First-principles data

[r2SCANh] Cu2OsTaO6 [No. 148]: calculated energy gap = 0.4 eV
[r²SCAN] Sc8Ti10N21 [Cm]: average volume per atom = 11 A^3/atom
[r²SCAN] Sc3Co2Al [No. 227]: modulus of elasticity in shear = 27 GPa, modulus of elasticity = 72 GPa
[r²SCAN] CaMnTiN3 [No. 9]: net magnetization = 0.7 μB/atom
[r²SCAN] Cd4TlBiAs4(201) surface [No. 10]: E_surf = 0.3 J m⁻²
[G0W0 with the Bethe-Salpeter equation (from r2SCAN)] Ac2NI3 [No. 2]: calculated optical band gap (G0W0-BSE) = 3.95 eV, lowest direct excitonic transition energy from G₀W₀ and the Bethe–Salpeter equation = 3.99 eV, calculated excitonic binding energy entering the optical bandgap = 0.43 eV
[r²SCAN] LiTiV2S4 [P-3m1]: average volume per atom = 16 A^3/atom
[PBE0] CrF3 [No. 167]: average volume per atom = 12 A^3/atom
[r²SCAN] Ge2TcO6 [No. 60]: net magnetization = 0.0 μB/atom
[r²SCAN] MgW2CN2 [No. 166]: formation energy per atom = -0.7 eV per atom
[r²SCAN] BiGaO3 [No. 63]: density = 9.09 g cm⁻³, energy relative to the most stable decomposition products = 122 meV/atom, atomisation energy per atom = 4.31 eV per atom
[r²SCAN] InAlTe3 [No. 9]: average volume per atom = 35 A^3/atom
[the RPA on the spins' coupling (on r2SCAN+U's orbitals)] MgMo2O4 [Fd-3m]: RPA energy gain of ferromagnetic over antiparallel alignment = -328 meV per magnetic atom
[r²SCAN] Ni5SbSe2 [No. 139]: average volume per atom = 16 A^3/atom
[r2SCAN+U] NiIrO3 [No. 2]: average volume per atom = 10 A^3/atom
[r²SCAN] FeGa3 [P2/c]: density = 6.55 g cm⁻³, energy relative to the most stable decomposition products = 148 meV/atom, atomisation energy per atom = 3.25 eV per atom, density of states at the Fermi level = 0.44 per eV per atom
[r²SCAN] Mn2FeRu [I4/mmm]: modulus of elasticity in shear = 67 GPa, modulus of elasticity = 170 GPa
[r²SCAN] Ta12Mn12C5 [No. 44]: formation energy per atom = -0.3 eV per atom
[r²SCAN] Mg2HfV [No. 129]: energy relative to the most stable decomposition products = 17 meV/atom, density of states at the Fermi level = 0.57 per eV per atom
[r2SCAN+U] Ba2CuO3 [No. 71]: density = 6.27 g cm⁻³, energy relative to the most stable decomposition products = -24 meV/atom
[r²SCAN] Cr2Cu5Ga3 [No. 47]: maximum atomic magnetic moment μ_max = 3.19 μ_B, saturation magnetic polarisation J_s = 0.00 T, abs(P(E_F)) = 0.00 %, energy of the lowest non-ferromagnetic order relative to the ferromagnetic state = -163 meV per magnetic atom
[r²SCAN] Cd4MnFe4Al6S20 [No. 5]: compression modulus = 40 GPa
[r2SCAN+rVV10] hexagonal LiZnSb [No. 186]: formation energy per atom = -0.4 eV per atom
[r²SCAN] CoBe4Al [No. 216]: modulus of elasticity in shear = 176 GPa, modulus of elasticity = 386 GPa
[r²SCAN] ThMnZnSi [No. 63]: density = 8.20 g cm⁻³, atomisation energy per atom = 4.36 eV per atom, density of states at the Fermi level = 0.522 per eV per atom
[r2SCAN+rVV10] WNi3P4 [No. 187]: net magnetization = 0.0 μB/atom
[r²SCAN] Cu3NbS4 [No. 82]: modulus of elasticity in shear = 23 GPa, modulus of elasticity = 59 GPa
[r²SCAN] ordered Sr2Hf0.5Ti0.5O4 [No. 12]: net magnetization = 0.0 μB/atom
[r²SCAN] MnTc3O8 [No. 3]: density = 6.33 g cm⁻³, energy relative to the most stable decomposition products = 18 meV/atom, atomisation energy per atom = 5.45 eV per atom
[HSE06+D3] CoTa2O7 [No. 2]: formation energy per atom = -2.3 eV per atom
[r2SCAN+rVV10] BiCu3SnS4 [No. 111]: net magnetization = 0.0 μB/atom
[r²SCAN] CoPd5Si2(011) surface [No. 11]: E_surf = 1.5 J m⁻²